Simulation summary

Li4NbSe2Cl3 in P63/mmc by r2SCAN+rVV10 -> mass density 3.78 g cm⁻³, decomposition energy ΔEd (compound minus competing phases) 4 meV/atom, atomization energy per atom 4.03 eV/atom
Yb2Mg(BO3)2 in R-3m by r2SCAN+rVV10 -> mass density 6.99 g cm⁻³, decomposition energy ΔEd (compound minus competing phases) 88 meV/atom, atomization energy per atom 6.26 eV/atom
AuPt5O8 in P-4m2, no. 115 by DFT (r2SCAN) -> mass density 12.18 g cm⁻³, decomposition energy ΔEd (compound minus competing phases) 69 meV/atom, atomization energy per atom 4.38 eV/atom, total density of states (TDOS) at EF 0.52 per eV per atom
PdSr2H4 in R3m, no. 160 by r2SCAN+rVV10 -> mass density 4.11 g cm⁻³, decomposition energy ΔEd (compound minus competing phases) 117 meV/atom, atomization energy per atom 3.06 eV/atom
SrSO4·2H2O in C2/c by r2SCAN+rVV10 -> mass density 2.76 g cm⁻³, decomposition energy ΔEd (compound minus competing phases) 19 meV/atom, atomization energy per atom 4.38 eV/atom
Pb2Cs2S3 in Cm, no. 8 by DFT (r2SCAN) -> mass density 4.79 g cm⁻³, atomization energy per atom 3.22 eV/atom
Mo2O5 in Cmmm by DFT (PBEsol) -> mass density 4.99 g cm⁻³, total density of states (TDOS) at EF 0.31 per eV per atom
VFeO3 in C2/m, no. 12 by r2SCAN+rVV10 -> mass density 5.09 g cm⁻³, decomposition energy ΔEd (compound minus competing phases) 46 meV/atom, atomization energy per atom 5.87 eV/atom, total density of states (TDOS) at EF 0.39 per eV per atom